formula  space group  case  theory  result  measured
ScSbSeTe2  R3m, rhombohedral  -  PBE+D3(BJ)  D_calc 5.996 g cm⁻³; average nearest-neighbour interatomic distance 2.861 Å; a 4.056 Å; unit-cell edge length c 29.20 Å; avg. NN distance at the Sc site (6 neighbors) 2.829 Å  -
HfZn  Pm-3m  -  PBEsol  D_calc 11.71 g cm⁻³; average nearest-neighbour interatomic distance 2.822 Å; a 3.258 Å; avg. NN distance at the Hf site (8 neighbors) 2.822 Å  -
CuBiBr4  Cmmm  -  PBE  D_calc 5.094 g cm⁻³; average nearest-neighbour interatomic distance 2.746 Å; a 9.150 Å; average distance from the Br site to the atoms in its nearest-neighbour shell 2.753 Å  -
WTeCrO9  P3m1, trigonal  -  PBE  D_calc 5.281 g cm⁻³; a 5.320 Å; unit-cell edge length c 6.511 Å; avg. NN distance at the Cr site (6 neighbors) 1.825 Å  -
LuNi4Sn  F-43m  -1% biaxial strain in the (001) plane  PBEsol  D_calc 10.81 g cm⁻³; average nearest-neighbour interatomic distance 2.547 Å; shortest Ni–X distance (X in the first shell) 2.403 Å; first-shell Ni bond distance (max.) 2.441 Å; strain perpendicular to the (001) plane 1.197 %  -
rocksalt silver chloride  -  -1.5% (110) biaxial strain  PBE  D_calc 5.445 g cm⁻³; average nearest-neighbour interatomic distance 2.761 Å; shortest Ag–X distance (X in the first shell) 2.761 Å; first-shell Ag bond distance (max.) 2.815 Å; strain perpendicular to the (110) plane 2.306 %  unstrained AgCl (face centered cubic, Fm-3m): density 5.56 g/cm³
La2Ge  P63/mmc, hexagonal  -  PBE  D_calc 6.804 g cm⁻³; average nearest-neighbour interatomic distance 3.208 Å; a 5.383 Å; unit-cell edge length c 6.817 Å; avg. NN distance at the Ge site (11 neighbors) 3.401 Å  -
InB3N4  P-6m2, hexagonal  -  PBE+D3(BJ)  D_calc 3.537 g cm⁻³; average nearest-neighbour interatomic distance 1.703 Å; a 2.950 Å; unit-cell edge length c 12.66 Å; avg. NN distance at the In site (3 neighbors) 1.703 Å  -
CoAgSi2  Pmn21, orthorhombic  -  PBE  D_calc 6.077 g cm⁻³; average nearest-neighbour interatomic distance 2.353 Å; a 2.866 Å; unit-cell edge length b 6.500 Å; unit-cell edge length c 6.542 Å; average distance from the Si site to the atoms in its nearest-neighbour shell 2.270 Å  -
Au2TiCO  Amm2  -  PBEsol  D_calc 10.41 g cm⁻³; average nearest-neighbour interatomic distance 1.981 Å; a 8.618 Å; unit-cell edge length b 2.573 Å; unit-cell edge length c 13.52 Å; avg. NN distance at the Ti site (9 neighbors) 2.763 Å  -
cubic barium titanate  Pm-3m, cubic  +2.4% (001) biaxial strain  PBE  D_calc 5.722 g cm⁻³; average nearest-neighbour interatomic distance 2.192 Å; shortest O–X distance (X in the first shell) 1.984 Å; first-shell O bond distance (max.) 2.065 Å; strain perpendicular to the (001) plane -1.633 %  unstrained BaTiO3 (cubic, Pm-3m): density 6.02 g/cm³
Zr3SSe5  P3m1, trigonal  -  rev-vdW-DF2  D_calc 5.238 g cm⁻³; average nearest-neighbour interatomic distance 2.667 Å; a 3.747 Å; unit-cell edge length c 18.27 Å; avg. NN distance at the Zr site (6 neighbors) 2.675 Å  -
Cu2CdSiO4  P-3m1, trigonal  -  PBE+D3(BJ)  D_calc 5.870 g cm⁻³; average nearest-neighbour interatomic distance 2.001 Å; a 2.840 Å; unit-cell edge length c 13.43 Å; avg. NN distance at the Si site (6 neighbors) 1.858 Å  -
KAgBr2  P-3m1, trigonal  -  r²SCAN  D_calc 4.342 g cm⁻³; average nearest-neighbour interatomic distance 3.013 Å; a 4.292 Å; unit-cell edge length c 7.354 Å; avg. NN distance at the Br site (6 neighbors) 3.093 Å  -
ReNbMo2S8  P-6m2  -  PBE+D3(BJ)  D_calc 5.742 g cm⁻³; average nearest-neighbour interatomic distance 2.412 Å; a 3.201 Å; unit-cell edge length c 23.71 Å; avg. NN distance at the Nb site (6 neighbors) 2.443 Å  -
TiMoN2  P-3m1, trigonal  -  PBE  D_calc 7.205 g cm⁻³; average nearest-neighbour interatomic distance 2.148 Å; a 2.865 Å; unit-cell edge length c 5.571 Å; avg. NN distance at the Ti site (6 neighbors) 2.133 Å  -